Calculated properties

Mo2GaC MAX phase in P63/mmc, Hf substituting for Mo, 1 in 16 / MS-PBEl (remark: doubtful: it includes the strain energy of another functional's geometry) / substitution energy: -1.5 eV
LaPd2Ga in R-3m, Zn substituting for Ga, 1 in 8 / r2SCAN+SOC (remark: doubtful: it includes the strain energy of another functional's geometry) / substitution energy: 0.4 eV
Pd20Te7 in R-3, Zn substituting for Pd (site 3 of 4), 1 in 20 / DFT-r2SCAN / substitution energy: 0.1 eV
molybdenum mononitride in P3m1, No. 156, In_Mo, sublattice concentration 1/18 / DFT-PBEsol / substitution energy: 2.7 eV
Ta₃NbMo₄ in P4/mmm, No. 123, Ti_Nb, sublattice concentration 1/4 / r2SCAN+SOC (remark: doubtful: it includes the strain energy of another functional's geometry) / substitution energy: 0.2 eV
Hg₃ZnS₂Se₂ in Pmm2, No. 25, I_S (next to 4 Hg), sublattice concentration 1/8 / WC (remark: doubtful: it includes the strain energy of another functional's geometry) / substitution energy: 0.3 eV
ScTaAl4 in F-43m, La substituting for Sc, 1 in 4 / r2SCAN+rVV10+SOC / substitution energy: 1.4 eV
cobalt dicyanamide in Pnnm, No. 58, Se_N (next to 1 C), sublattice concentration 1/24 / DFT-r2SCAN (remark: doubtful) / substitution energy: 1.9 eV